Simulation summary

| Crystal | Symmetry | System | Method | Remark | Electron effective mass m* [m₀] |
|---|---|---|---|---|---|
| GaAlP2 | P-4m2, tetragonal | (100) plane strained biaxially by -2.4%, remaining dimensions unchanged | RPBE+D3 | - | 0.35 |
| BaPbZr2O6 | Amm2, orthorhombic | - | GGA-PBEsol | - | 0.61 |
| ScInN2 | C2/m | +0.8% uniaxial strain along [001] | GGA-PBE | doubtful: the differences between the cells may be largely numerical noise or rounding | 0.16 |
| Ge3SiO8 | Cmmm | +1.5% biaxial strain in the (001) plane, other dimensions held | TASK | - | 0.32 |
| AgAsNF | R3m, rhombohedral | - | PW91 | - | 0.34 |
| Na2H3CO4F | P2_1/m, monoclinic | biaxial ε∥ = +1%, (010) plane | PBE+D3(BJ) | - | 0.59 |
| CdZn3Se2Te2 | Pm | at 1.5 GPa | r²SCAN | - | 0.11 |
| CaCdS2O8 | Amm2, orthorhombic | under uniaxial strain of -1.2% in the [100] direction | LDA | - | 0.52 |
| SnGeO3 | C2/m, monoclinic | biaxial ε∥ = -0.75%, (001) plane | r2SCAN+rVV10 | doubtful | 0.32 |
| Ge2SiN4 | Cc, monoclinic | under +1.12% shear between [010] and [001] | GGA-PBEsol | - | 0.30 |
| rhombohedral LaAlO3 | - | biaxial ε∥ = +2%, (0001) plane | r²SCAN | - | 0.90 |
| cubic HfO2 | Fm-3m | - | LDA | - | 0.78 |
| Sc2InAlN4 | Pmmm, orthorhombic | at a pressure of 5 GPa | GGA-PBE | - | 0.27 |
| Mg2TiGeO6 | R3 | - | PBEsol+U | - | 1.29 |
| AlP | R-3m, rhombohedral | - | LDA | - | 0.21 |
| In4Ga4P5As3 | P1 | - | GGA-PBE | - | 0.03 |
| cubic K2SiF6 | - | under uniaxial strain of +1.6% in the [001] direction, other dimensions fixed | r2SCAN+D3(BJ) | - | 0.58 |
| In2GaAl3N6 | Cm | +2.4% uniaxial strain along [100], other dimensions held | GGA-PBEsol | - | 0.18 |
| ZnSnO3 | R32, rhombohedral | - | r²SCAN | - | 0.22 |
| AgReO4 | I4_1/a, tetragonal | (100) plane strained biaxially by +3.6%, remaining dimensions unchanged | GGA-PBEsol | - | 0.98 |
| β-SiBr4 | - | biaxial ε∥ = +1.5%, (100) plane | LDA | - | 0.79 |
| Hf3TiO8 | Immm, orthorhombic | under uniaxial strain of +1.5% in the [100] direction | GGA-PBEsol | doubtful | 1.48 |
| CsCaClI2 | P4/mmm, tetragonal | - | GGA-PBE | - | 0.62 |
| YAlN2 | C2 | - | GGA-PBEsol | - | 0.66 |
| WMoS4 | Cm, monoclinic | biaxial ε∥ = -3.6%, (100) plane | GFN1-xTB (tight binding) | doubtful | 0.77 |
| NaBaHfBiO6 | P4/nmm, tetragonal | - | GGA-PBE | doubtful | 0.37 |
| YGe2TaO6 | Fm-3m, cubic | - | LDA | - | 0.28 |
| Mg2CdZnSe4 | Pm, monoclinic | - | revPBE | - | 0.15 |
| LiBa2LaTi4O12 | I4/mmm, tetragonal | - | LDA | - | 0.56 |
| SnSiGeO6 | P1, triclinic | biaxial ε∥ = -4.5%, (001) plane | r²SCAN | - | 0.46 |
| SiGe | Imm2 | - | GGA-PBEsol | - | 0.25 |
| In2PO5 | P-1, triclinic | biaxial ε∥ = -0.5%, (001) plane | GGA-PBE | - | 0.60 |